compound, space group, case, theory, remark, result
hafnium silicate, "I4_1/amd, no. 141", "pair made of the oxygen vacancy and a lanthanum dopant on a hafnium site, charge +1, atom: Hf with 7 O at 2.03 to 2.40 Å, 2.5 Å from the defect", PBEsol ΔSCF on r²SCAN geometries, "such values missed their lab check, which had only other elements; the frozen core may make Hf's shifts 10 to 20% too large", ΔE_B(Hf 4f) relative to the perfect crystal 0.49 eV
HfO2/SiO2/Si(110), -, Hf atom (bonded to 5 O at 1.87 to 2.10 Å; 3.6 Å from the defect's centre; 4.0 Å into the amorphous HfO2 from the SiO2/HfO2 interface nearest the channel's lower face) at interstitial H (charge +1; 2.4 Å into the amorphous HfO2 from the SiO2/HfO2 interface nearest the channel's lower face) in a stack, HSE06 ΔSCF, atoms' shifts narrowly missed their lab check; one small model of the interface; a final state kept from drawing electrons into an empty level; the frozen core made Hf's shifts 21% too large in test molecules, core-level shift (CLS) of Hf 4f from its mean binding energy inside the pristine (defect-free) amorphous HfO2 -0.31 eV
orthorhombic Hf0.5Zr0.5O2(100)/amorphous SiO2 stack, -, Hf atom (bonded to 6 O at 1.92 to 2.71 Å and 1 Si at 2.60 Å; 2.2 Å from the defect's centre; 1.2 Å into the orthorhombic Hf0.5Zr0.5O2 from the interface) at an O vacancy (charge -2; 0.4 Å into the orthorhombic Hf0.5Zr0.5O2 from the interface) in a stack, PBEsol ΔSCF on HSE06 geometries, atoms' shifts narrowly missed their lab check; one small model of the interface; the alloy is an ordered stand-in; the frozen core made Hf's shifts 21% too large in test molecules, "ΔBE (Hf 4f, same atom, with defect minus without) -1.49 eV; initial-state contribution to the Hf 4f core-level shift relative to the same atom without the defect -1.06 eV; final-state term of ΔE_B(Hf 4f) relative to the same atom in the defect-free model -0.43 eV"
β-silicon nitride, -, "pair made of a hafnium dopant on a silicon site and a carbon dopant on a silicon site, charge -2, atom: Hf with 5 N at 2.02 to 2.29 Å, part of the defect", PBEsol ΔSCF on r²SCAN geometries, "such values missed their lab check, which had only other elements; the frozen core may make Hf's shifts 10 to 20% too large", Hf 4f XPS chemical shift vs. Hf on the Si site (q = 0) -0.23 eV